Within HSE06//r²SCAN+rVV10, the reaction HF(g) → HF(surface, split or whole) on hydroxylated monoclinic HfO2(-111), with 2.3 terminal OH and 2.3 bridging OH per nm², after adsorbing 1.5 HF per nm² (1.31 nm² cell) (remark: not checked against measurements) is found to have a mean differential reaction energy over the range from zero to this coverage of -1.67 eV and an average ΔE of reaction over the coverage range from 0.8 per nm² to the present coverage of -1.53 eV.